DFT results

CaTiF6 (Fm-3m), (110) surface, 11.6 Å film | HSE12s | computed lowest direct band-gap energy E_dir: 6.487 eV
PdBaO3 (P63mc) | r2SCAN+D3(BJ) | computed lowest direct band-gap energy E_dir: 2.101 eV
HgNaCsTe2 (I-4m2), (100) facet, 9.5 Å film | HISS+SOC | computed lowest direct band-gap energy E_dir: 1.582 eV
InBiTe3 (P21/m), 2D form, 1 layer | rVV10 | computed lowest direct band-gap energy E_dir: 0.488 eV
AgOF (C2/m), (010) facet, 4.8 Å film | HSE06 | computed lowest direct band-gap energy E_dir: 0.894 eV
GeI2 (P-3m1), 2D form, 2 layers | HSE06 | computed lowest direct band-gap energy E_dir: 2.926 eV
BiRuSb (P21/c) | HSE06 (remark: doubtful) | computed lowest direct band-gap energy E_dir: 0.630 eV
Pb3S2Se (P21/m) | r2SCAN | computed lowest direct band-gap energy E_dir: 0.696 eV
MgCa2Se3 (Immm), (100) facet, 8.1 Å film | HSE06 | computed lowest direct band-gap energy E_dir: 2.280 eV
CaAgSb (Pnma), (010) surface, 4.6 Å film | r2SCAN | computed lowest direct band-gap energy E_dir: 0.735 eV
AgS2 (Fmmm), 2D form, 1 layer | HSE06+D3(BJ) | computed lowest direct band-gap energy E_dir: 1.472 eV
Ga2MgGeO6 (C2/c), (110) facet, 12.9 Å film | PBEsol | computed lowest direct band-gap energy E_dir: 2.253 eV
Zn2WO4 (C2/c), (001) surface, 8.7 Å film | HSE06 (remark: doubtful: the cells may differ in a second way, such as a distortion that only some of them made, so their differences needn't come from the stated change) | computed lowest direct band-gap energy E_dir: 2.772 eV
BiSrNa (P-62m), (10-10) facet, 14.4 Å film | r2SCAN | computed lowest direct band-gap energy E_dir: 0.620 eV
Cd2HgTe3 (Imm2), (010) surface, 13.8 Å film | HSE06 | computed lowest direct band-gap energy E_dir: 1.493 eV
Zn2HgTe3 (P3m1), (11-20) facet, 6.6 Å film | HSE06@PBE | computed lowest direct band-gap energy E_dir: 2.070 eV
Ba6PtS5 (C2/m), (010) surface, 20.1 Å film | HSE12s+SOC | computed lowest direct band-gap energy E_dir: 2.560 eV
BaO3 (Aea2), (010) facet, 14.3 Å film | PBEsol | computed lowest direct band-gap energy E_dir: 2.379 eV
La2LuScO6 (P-6m2), (11-20) surface, 7.5 Å film | PBEsol | computed lowest direct band-gap energy E_dir: 2.981 eV
AlIn2As3 (Cmc21), (110) facet, 8.2 Å film | PBEsol | computed lowest direct band-gap energy E_dir: 1.381 eV
CsBH4 (F-43m), (001) surface, 3.6 Å film | HLE17 | computed lowest direct band-gap energy E_dir: 6.636 eV
Cd3Mg2STe4 (Imm2), (100) facet, 4.5 Å film | HSE06 | computed lowest direct band-gap energy E_dir: 3.252 eV
CsAsH2 (Cm), (010) facet, 5.9 Å film | HSE06 | computed lowest direct band-gap energy E_dir: 2.498 eV
In3P2Sb (Cmc21) | GW (G0W0 from r2SCAN) | computed lowest direct band-gap energy E_dir: 0.654 eV
Zn3CdSe2Te2 (P3m1), (11-20) facet, 8.4 Å film | rMS-RPBEl | computed lowest direct band-gap energy E_dir: 1.943 eV
Sr2SiO4 (P21/m), (100) facet, 10.4 Å film | HSE06 | computed lowest direct band-gap energy E_dir: 4.663 eV
PdNaKSe2 (Cmc21), (110) facet, 7.1 Å film | HSE06 | computed lowest direct band-gap energy E_dir: 1.232 eV
PbAt2 (R-3m), sheet, 1 layer | HSE06 | computed lowest direct band-gap energy E_dir: 3.088 eV | hole conductivity effective mass (directional harmonic mean): 0.929 m_0
KNOF2 (Pnma), (100) facet, 13.8 Å film | HSE06 | computed lowest direct band-gap energy E_dir: 4.862 eV
Hg3SnS4 (I-42m), (100) facet, 6.0 Å film | HSE06 | computed lowest direct band-gap energy E_dir: 2.694 eV
GaAl2AsSb2 (I-4m2), (100) surface, 6.4 Å film | HISS | computed lowest direct band-gap energy E_dir: 1.173 eV
Na2CsF3 (Immm), (010) facet, 6.9 Å film | HSE06 | computed lowest direct band-gap energy E_dir: 6.494 eV